First-principles data

| compound | case | theory | remark | Co 2p3/2 binding energy (referenced to the Fermi level, calibrated to one measured line) [eV] |
|---|---|---|---|---|
| pristine Co(0001) | surface Co atom (bonded to 9 Co, and to C of the adsorbate; level with the adsorbate-free surface's top heavy atom; one of 3 alike) beside reacted SiMe3Cl (split into C2H6Si (on Co), CH3 (on Co) and Cl (on Co)), coverage 1.19 × 10¹⁴ cm⁻² | PBEsol ΔSCF on r²SCAN+rVV10 geometries | its lab check passed, but had no case like this; its calibration, in a metal, may not carry over; other products may be lower; about the mean of a spin-split line | 778.21 |
| bare CoSi2(111), ending in a Si-Co-Si trilayer | surface Co atom (bonded to 7 Si, and to 2 C of the adsorbate; 0.2 Å below the adsorbate-free surface's top heavy atom) beside intact adsorbed hexafluoroacetylacetone (enol), coverage 0.91 per nm² | PBEsol ΔSCF on r²SCAN+rVV10 geometries | its lab check passed, but had no case like this; its calibration, in a metal, may not carry over | 778.74 |